First-principles data

Task: estimate the DFT (r2SCAN) result for InGa$_2$Al$_2$As$_5$ (#44).
Answer: atomic volume 23.8 A^3/atom

Q: What does hybrid DFT (HSE06) give for Al$_3$BN$_2$P$_2$ (#115) ((001) in-plane biaxial strain of +2.4%)?
A: The atomic volume is 13.1 A^3/atom.